DFT results

| Compound | Symmetry | System | Functional | Remark | Cauchy stress at the first lattice instability (soft-phonon type) [GPa] | Shear strain (engineering) at the first loss of stability [%] |
|---|---|---|---|---|---|---|
| hafnium diboride | P6/mmm | structure type AlB2, shear plane (0001), shear direction [1-100], other σ_ij = 0 | DFT-r2SCAN | not checked against measurements; approximate; only a few wavevectors were tested | 43.4 | 24.1 |